MACE-MPA-0 (machine-learned potential) gives AlFeMnRu (space group F-43m, no. 216) (remark: not the ground state) a K0 of 181 GPa.

DFT (r2SCAN) gives Y4InGaN2 (space group P-6m2) a K0 of 93 GPa.

DFT (r2SCAN) gives CaCu (space group P63/mmc) (on the lattice of SrCu) a K0 of 10 GPa.

DFT (PBEsol) predicts that CdS₂Sn (space group P-3m1, no. 164) has a K0 of 70 GPa.

MACE-MPA-0 (machine-learned potential) predicts that Ca2Ir3Si (space group R-3m) has a K0 of 148 GPa.

DFT (PBEsol) predicts that Cu₃NiRu₂W₂ (space group Cm, no. 8) has a K0 of 258 GPa.

rev-vdW-DF2 predicts that BaIn₂O₄ (space group R-3m, no. 166) (lattice parameters set to BaBi₂O₄ values) has a K0 of 33 GPa.

DFT (PBEsol) predicts that KN₂V (space group Fd-3m, no. 227) has a K0 of 110 GPa.

DFT (r2SCAN) gives Bi₂CsKZn₂ (space group P-3m1, no. 164) a K0 of 22 GPa.

PET-OMat-S (machine-learned potential) predicts that AgNb₃Ru₄ (space group I4/mmm, no. 139) has a K0 of 211 GPa.

MACE-MPA-0 (machine-learned potential) predicts that Ru₃Ta (space group I4/mmm, no. 139) (lattice parameters set to TaAl₃ values) has a K0 of 216 GPa.

hybrid DFT (HSE06) gives CdClS₂Sb (space group C2/m, no. 12) a K0 of 26 GPa.

PET-MAD-S 1.6 (machine-learned potential) predicts that ordered Mg₀.₅Cd₀.₅Se (space group P-6m2, no. 187) has a K0 of 52 GPa.

DFT (r2SCAN) predicts that Ba2SrMgTe4 (space group P2/m) has a K0 of 35 GPa.

PET-OMat-S (machine-learned potential) gives Ag₂Al₃Mo₂Ni (space group P4mm, no. 99) a K0 of 140 GPa.

DFT-LDA predicts that FeGeMn (space group Pmmn, no. 59) has a K0 of 167 GPa.